1. β-Si$_3$N$_4$(0001) surface terminated with 6.0 OH and 6.0 NH per nm², band of the N-H stretch of weakly hydrogen-bonded NH bonded to two Si (one mode per cell) at the reacting site after the step O-H* + HfCl4 → O-HfCl3* + HCl, cell covering 1.5 square nanometres: r2SCAN+rVV10 (remark: such values missed their lab check in r2SCAN+rVV10; the product may have lower forms) harmonic wavenumber 3476 cm-1, harmonic wavenumber with D in place of H 2540 cm-1
2. alpha-Al$_2$O$_3$ (No. 167), nearest-neighbor C$_{Al}$–Zn$_{Al}$ pair, charge +1, C1 symmetry, local vibrational mode: the highest of 3, mainly a stretch of O-C: HSE06 at r2SCAN's lattice (remark: its lab check passed, but had no case like this) harmonic wavenumber 1487 cm-1